DFT results

orthorhombic La2HPO2 in Imm2 / r²SCAN+D4 / formation energy -2.52 eV per atom
trigonal ordered Ga0.2Al0.8N in P3m1 / HSE06 hybrid DFT / theoretical least direct gap 4.37 eV / theoretical band gap with spin-orbit coupling 4.36 eV